DFT results

MoPbO4 [I41md] / HSE06 (remark: doubtful: it includes the strain energy of another functional's geometry) / energy of mixing from PbO2 and MoO2 in the P42/mnm structure: -142.5 meV/atom
orthorhombic Mo1 O8 Pb3 [Immm] / PBEsol (remark: doubtful: the cell and its end members may not have kept one structure) / energy of mixing from PbO2 and MoO2 in the P42/mnm structure: -114.8 meV/atom